Calculations on Si2Se3S (C2) with r2SCAN yield a mass per unit volume of 3.541 g/cm^3, an avg. NN distance rNN of 2.216 Å, a unit-cell edge length a of 10.61 Å, a lattice constant b of 5.861 Å, a c lattice constant of 5.763 Å and a β (conventional cell) of 121.7 °.